Computed values

- Rb2LiGaF6 [R-3m], Cd substituting for Ga (site 2 of 2), 1 in 4: r2SCAN cell spin magnetic moment 1 μ_B, largest local spin magnetic moment μ_spin 0.191 μ_B
- Sr2CaNAs [#74], C-for-As substitution, 1 out of 6: r²SCAN+D3(BJ) cell spin magnetic moment 1 μ_B, largest local spin magnetic moment μ_spin 0.726 μ_B
- K2YBiS4 [#10], neutral Y-on-K antisite (site 2 of 2), cell size N_atoms = 32: HSE06 (remark: doubtful) cell spin magnetic moment 0.000 μ_B, largest local spin magnetic moment μ_spin 0.000 μ_B
- CsVSe3 [C2221], neutral V interstitial, 40-atom cell: r2SCAN (remark: doubtful: the moment doesn't fit the electron count, so bands are partly filled on this k-mesh) cell spin magnetic moment 3.42 μ_B, largest local spin magnetic moment μ_spin 1.458 μ_B
- Sr4AuN2I [#166], Se-for-I substitution, 1 out of 4: PBEsol (remark: doubtful: the moment doesn't fit the electron count, so bands are partly filled on this k-mesh) cell spin magnetic moment 0.884 μ_B, largest local spin magnetic moment μ_spin 0.184 μ_B
- cubic CeO2, C-for-O substitution, x_C = 3.85%: r2SCAN cell spin magnetic moment 2 μ_B, largest local spin magnetic moment μ_spin 1.182 μ_B
- ZrVTe4, neutral Te vacancy (next to 1 V and 2 Zr) in a sheet, cell size N_atoms = 36: r²SCAN+rVV10 (remark: doubtful) cell spin magnetic moment 10.04 μ_B
- beta-MgMoO4, Au-for-Mg substitution (site 2 of 2), 1 out of 4: BLYP cell spin magnetic moment 1 μ_B, largest local spin magnetic moment μ_spin 0.450 μ_B